With LAK, we obtain for Bi2MnS4 (space group R-3m, #166) (remark: doubtful) an orientationally averaged effective hole mass (harmonic average) of 0.504 mₑ. Calculations on ZnHgSTe (space group P-4m2, #115) with Stillinger-Weber (force field) (remark: without LO-TO splitting) yield a highest optical phonon frequency at Γ of 413 cm⁻¹. Calculations on SnMn3 (space group P63/mmc, #194) ((0001) biaxial strain, ε = -0.5%) with PBE yield a net spin moment of 1.30 Bohr magnetons per atom. Calculations on AlSr3As3 (space group Cmce, #64) with PBE yield an average electron effective mass of 0.54 mₑ. With PBEsol, we obtain for Al5NAs4 (space group R3m, #160) a mean atomic volume of 20.2 A^3/atom. Calculations on Mn2Na2B2O7 (space group Cc, #9) with PBE+U yield a maximum spin magnetic moment on a single atom of 3.890 μB. Calculations on ZnSnO2 (space group P4mm) with PBE+D3(BJ)+U (remark: doubtful: the cell is unstable against strain in DFT) yield a C11 of 101.4 GPa, a C12 of 91.88 GPa, a C13 of 9.73 GPa, a C33 of 20.48 GPa and a C44 of -5.16 GPa. Calculations on Nb2TaZrN4 (space group P3m1, #156) ((0001) biaxial strain, ε = +1.2%) with SevenNet-l3i5 (machine-learned potential) yield an energy relative to the unstrained structure of 5.250 meV/atom and an average in-plane stress (σxx + σyy)/2 (tensile > 0) of 6.120 GPa. With PBE, we obtain for In3Bi (space group Fm-3m) a bulk elastic modulus of 33 GPa. With PBE+U, we obtain for Cr2CaBa2O7 (space group Cmcm, #63) a maximum spin magnetic moment on a single atom of 2.090 μB. Calculations on NbTaN2 (space group C2, #5) (-1.2% [100] uniaxial strain) with WC (remark: doubtful) yield an orientationally averaged effective hole mass (harmonic average) of 0.791 mₑ. Calculations on Pt2GeSi (space group Pmn21, #31) (external pressure of 5 GPa) with PBEsol yield a length of lattice vector a of 3.607 Å, a b-axis length of 5.655 Å, a unit-cell parameter c of 5.944 Å, a ρ of 13.44 g/cm3, an avg. NN distance rNN of 2.451 Å and a minimum first-shell distance around Si of 2.416 Å.